First-principles data

formula  space group  functional  result
CaZr2Ru2  I4/mmm, No. 139  r2SCAN meta-GGA  ρ_calc 6.402 g/cm³; mean nearest-neighbour distance 2.770 Å; unit-cell parameter a 4.430 Å; unit-cell edge length c 11.23 Å; average distance from the Ru site to its 5 nearest neighbors 2.665 Å
Sr2Li2HfSe5  C2/m, No. 12  DFT (PBEsol)  ρ_calc 5.362 g/cm³; mean nearest-neighbour distance 2.650 Å; b-axis lattice constant 4.014 Å; unit-cell edge length c 10.09 Å; angle β between the conventional lattice vectors a and c 121.2 deg
Ti4InSnC2  P-6m2, No. 187  r2SCAN meta-GGA  ρ_calc 6.237 g/cm³; mean nearest-neighbour distance 2.343 Å; unit-cell parameter a 3.149 Å; unit-cell edge length c 13.93 Å; average distance from the Sn site to its 12 nearest neighbors 3.053 Å
Hf4FeNi  P4/mmm, No. 123  r2SCAN meta-GGA  ρ_calc 13.05 g/cm³; mean nearest-neighbour distance 2.742 Å; unit-cell parameter a 3.167 Å; unit-cell edge length c 10.51 Å; average distance from the Hf site to its 14 nearest neighbors 3.052 Å